DFT results

* tetragonal B₃CFe₈ (P422, No. 89): LDA density of electronic states g(E) within roughly 0.4 eV on either side of the Fermi level 0.882 states/eV per atom, spin polarization near E_F -16.92 %, highest spin moment of any atom 1.795 μB
* tetragonal FeNi₂RuY₄ (I4/mmm, No. 139): PBEsol+SOC density of electronic states g(E) within roughly 0.4 eV on either side of the Fermi level 0.738 states/eV per atom
* orthorhombic MoSi₈TaW₂ (Cmmm, No. 65): r2SCAN+SOC density of electronic states g(E) within roughly 0.4 eV on either side of the Fermi level 0.192 states/eV per atom
* tetragonal Li₂RuSc₃ (P4/mmm, No. 123): HSE06 density of electronic states g(E) within roughly 0.4 eV on either side of the Fermi level 0.581 states/eV per atom, spin polarization near E_F 7.39 %, highest spin moment of any atom 0.329 μB
* hexagonal AlB₄Ti (P6/mmm, No. 191), 1 + 1 superlattice: r2SCAN density of electronic states g(E) within roughly 0.4 eV on either side of the Fermi level 0.228 states/eV per atom, directionally averaged bare plasma frequency 5.324 eV, ab-plane unscreened plasma frequency 5.120 eV, ω_p ∥ c 5.709 eV, mean ρ_0 × λ over crystal directions 10.95 10⁻¹⁶ Ω m², in-plane ρ_0 × λ (⊥ c) 11.91 10⁻¹⁶ Ω m²
* orthorhombic Ba₂Br₅ (Ibam, No. 72): PBEsol density of electronic states g(E) within roughly 0.4 eV on either side of the Fermi level 0.196 states/eV per atom
* monoclinic La₂SbTe (C2/m, No. 12): LDA density of electronic states g(E) within roughly 0.4 eV on either side of the Fermi level 0.524 states/eV per atom
* triclinic CuNb₂S₆ (P1̄, No. 2): optPBE-vdW density of electronic states g(E) within roughly 0.4 eV on either side of the Fermi level 0.328 states/eV per atom
* Zr3CuAu2Ga3Sn3 (P-1), -3% biaxial strain in the (010) plane: MS-PBEl density of electronic states g(E) within roughly 0.4 eV on either side of the Fermi level 0.406 states/eV per atom
* CuSn4 (Ccce): HSE06 density of electronic states g(E) within roughly 0.4 eV on either side of the Fermi level 0.379 states/eV per atom, largest normal-mode wavenumber at the simulation cell's Brillouin-zone center 153.6 cm^-1
* antiperovskite CNi₃Zn: WC density of electronic states g(E) within roughly 0.4 eV on either side of the Fermi level 0.708 states/eV per atom
* monoclinic MgMoSe₄ (P2/c, No. 13): LAK density of electronic states g(E) within roughly 0.4 eV on either side of the Fermi level 0.331 states/eV per atom
* hexagonal N₆V₅W (P6̄2m, No. 189): r2SCAN density of electronic states g(E) within roughly 0.4 eV on either side of the Fermi level 0.232 states/eV per atom, VRH shear modulus G 286.4 GPa, isotropic Young's modulus in the Voigt–Reuss–Hill (VRH) scheme 680.4 GPa, largest normal-mode wavenumber at the simulation cell's Brillouin-zone center 698.2 cm^-1, Poisson's ratio (Voigt–Reuss–Hill average) 0.188, polycrystalline longitudinal sound velocity 9.534 km s⁻¹
* monoclinic HgMgPbSnTe₄ (P2/m, No. 10): HSE06 density of electronic states g(E) within roughly 0.4 eV on either side of the Fermi level 0.237 states/eV per atom
* orthorhombic As₄In₅N (Imm2, No. 44): SCAN+rVV10 density of electronic states g(E) within roughly 0.4 eV on either side of the Fermi level 0.042 states/eV per atom
* Au2CdGeS3Te (Cm): PBEsol density of electronic states g(E) within roughly 0.4 eV on either side of the Fermi level 0.105 states/eV per atom, largest normal-mode wavenumber at the simulation cell's Brillouin-zone center 351.7 cm^-1
* Sc4Hf2AlInC2 (I4/mmm): LDA density of electronic states g(E) within roughly 0.4 eV on either side of the Fermi level 0.411 states/eV per atom
* monoclinic F₅SrZn (C2/c, No. 15): r2SCAN density of electronic states g(E) within roughly 0.4 eV on either side of the Fermi level 0.574 states/eV per atom, VRH shear modulus G 19.13 GPa, isotropic Young's modulus in the Voigt–Reuss–Hill (VRH) scheme 52.07 GPa, Poisson's ratio (Voigt–Reuss–Hill average) 0.361, polycrystalline longitudinal sound velocity 4.862 km s⁻¹, aggregate shear-wave velocity V_S 2.268 km s⁻¹
* Pt4S2Se5Te (P3m1), +1% biaxial strain in the (0001) plane: sX-LDA density of electronic states g(E) within roughly 0.4 eV on either side of the Fermi level 0.240 states/eV per atom
* orthorhombic GaMn₂Si (Cmmm, No. 65): r2SCAN-L density of electronic states g(E) within roughly 0.4 eV on either side of the Fermi level 0.548 states/eV per atom, spin polarization near E_F -42.29 %, highest spin moment of any atom 2.177 μB
* orthorhombic CdGeO₄Pb (Pmc2₁, No. 26): SCAN+rVV10 density of electronic states g(E) within roughly 0.4 eV on either side of the Fermi level 0.103 states/eV per atom
* tetragonal MnMoV₂ (P4/mmm, No. 123): PBEsol density of electronic states g(E) within roughly 0.4 eV on either side of the Fermi level 0.678 states/eV per atom, largest normal-mode wavenumber at the simulation cell's Brillouin-zone center 342.0 cm^-1
* CrRh2Sn (I4/mmm), -1% uniaxial strain along [110]: r2SCAN density of electronic states g(E) within roughly 0.4 eV on either side of the Fermi level 0.490 states/eV per atom, largest normal-mode wavenumber at the simulation cell's Brillouin-zone center 250.7 cm^-1, highest spin moment of any atom 3.198 μB, elastic strain energy 0.989 meV per atom, uniaxial stress (tension positive) -2.398 GPa
* Mg8Cu2AlZn (P422): LDA density of electronic states g(E) within roughly 0.4 eV on either side of the Fermi level 0.367 states/eV per atom